Computed values

At the r²SCAN+rVV10 level, the gallium(III) selenate(01-12) surface (R-3) shows a semilocal ionisation potential IP = E_vac − E_V of 9.54 eV and a semilocal electron affinity χ = E_vac − E_C of 5.87 eV.
According to QSGW with the vertex, CaYGaGeO6 (Pc) has an E_g (QSGW with vertex corrections) of 6.73 eV and a minimum direct band gap from QSGW with vertex corrections of 6.88 eV.
At the r²SCAN+rVV10 level, GeP3 (R-3m) shows a net magnetic moment μ of 0.00 μB/atom.
At the DFT (r2SCAN) level, the potassium hafnium boride KHf8B18 (P6/mmm) shows a bulk modulus of 211 GPa.